Computed values

With r²SCAN+U+rVV10, we obtain for Tl2WBr4Cl2 [C2/m, monoclinic] an energy separation to the next valence band of the same spin of 0.00 eV.
Calculations on Fe2Cr3O12 [P-1, triclinic] with r²SCAN+U yield an energy separation to the next valence band of the same spin of 0.04 eV.
Calculations on Mg2TaVO6 [P2_1/m, monoclinic] with r²SCAN+U yield an energy separation to the next valence band of the same spin of 0.00 eV.
Calculations on Tl2AuCl4 [P4/mmm] with r²SCAN+rVV10 yield an energy separation to the next valence band of the same spin of 0.30 eV.
Calculations on Li4FeNbTe2O12 [P1] with r²SCAN+U yield an energy separation to the next valence band of the same spin of 0.02 eV.
With r2SCAN, we obtain for Ba3CaPu2O9 [P-3m1] an energy separation to the next valence band of the same spin of 0.01 eV.
Calculations on AcNiPuS4 [P-1] with r2SCAN yield an energy separation to the next valence band of the same spin of 0.16 eV.
With r²SCAN+rVV10, we obtain for Rb2U2HfSe6 [C2/m, monoclinic] an energy separation to the next valence band of the same spin of 0.00 eV.